Simulation summary

monolayer SiGeSeTe in the SnS structure (Si, Te above, Ge, Se below) (homogeneous switching at fixed cell) was studied in HSE06 on r²SCAN+rVV10 geometries (remark: not checked against measurements; not at this method's own saddle), where its ferroelectric switching barrier equals 205.63 meV per 4-atom cell.